DFT results

Crystal; Symmetry; Method; Result
Eu3Rh; Pnma; r²SCAN; "saturation magnetic polarisation Js 2.08 T; Fermi-level spin polarization 36 %"
La-Sc-Mg compound La3ScMg4; P4/mmm; r²SCAN; "saturation magnetic polarisation Js 0.028 T; Fermi-level spin polarization 9 %"
Sr2PuRuO6 (strontium plutonium ruthenium oxide); P21/c; r2SCAN+U; saturation magnetic polarisation Js 0.17 T
B2CrInO6; R-3; r2SCAN+U; saturation magnetic polarisation Js 0.37 T
Mn11Si5 (manganese silicide); Pm-3m; r²SCAN; "saturation magnetic polarisation Js 0.066 T; Fermi-level spin polarization 100 %"
K2NpPuTe4 (potassium neptunium plutonium telluride); P2/m; r2SCAN+rVV10; saturation magnetic polarisation Js 0.35 T
Na4Cu(P3O9)2·4H2O; P-1; r2SCAN+U; saturation magnetic polarisation Js 0.026 T
CaEuPd4Tl2; P-6m2; r²SCAN; "saturation magnetic polarisation Js 0.48 T; Fermi-level spin polarization 28 %"
LaYCr2O8 (lanthanum yttrium chromium oxide); I-4m2; r2SCAN+U; saturation magnetic polarisation Js 0.14 T
HfTiMnFe; F-43m; r²SCAN; "saturation magnetic polarisation Js 0.53 T; Fermi-level spin polarization -38 %"
ordered Zr0.5Ti0.5Fe; P4/mmm; r²SCAN; "saturation magnetic polarisation Js 0.28 T; Fermi-level spin polarization -32 %"
Cs6Mn3Cl14 (cesium manganese chloride); P3; r2SCAN+U+rVV10; saturation magnetic polarisation Js 0.19 T
Na2TlPuBr6 (sodium thallium plutonium bromide); R3; r2SCAN+U; saturation magnetic polarisation Js 0.17 T
BaCuRuF7 (barium copper ruthenium fluoride); Cc; r²SCAN; saturation magnetic polarisation Js 0.17 T
Fe4Ir2GaSi (iron iridium gallium silicide); P-4m2; r²SCAN; "saturation magnetic polarisation Js 1.26 T; Fermi-level spin polarization -27 %"
K2LiPuCl6; P21/c; r2SCAN+rVV10; saturation magnetic polarisation Js 0.22 T